Computed values

DFT (r2SCAN) predicts that an In atom (bonded to 6 O; 3.46 Å from the defect) at interstitial H (charge -1; as H on metal; nearest metals Zn at 1.7 Å, Zn at 1.7 Å, Zn at 2.4 Å, Zn at 2.5 Å and Zn at 3.0 Å) in amorphous InGaZnO4 (cooled at 270 K/ps) (remark: such values missed their lab check, which had only other elements; a learned potential made the glass; usually not the lowest form at this charge) has a ¹¹⁵In nuclear quadrupole coupling constant (C_Q) of -202 MHz and a quadrupolar asymmetry of 0.59.